Calculated properties

compound, system, theory, remark, shortest Pt-C bond distance [Å], d_max(Pt–C) [Å], Pt(adsorbate)-O(surface) bond distance [Å], Δz above the uppermost heavy atom of the adsorbate-free surface [Å]
amorphous InGaZnO4 with 6.9 OH per nm², "Pt atom (bonded to 4 C, and to 2 O of the surface) of intact adsorbed Pt(MeCp)Me3, coverage 0.86 per nm²", r²SCAN+rVV10, "one small patch, and a learned potential made the glass; the surface is metastable, as it has a lower form; partly dissociated, with a bond stretched by over 18%; a bond of the surface opens", 2.02, 2.43, 2.24, 1.5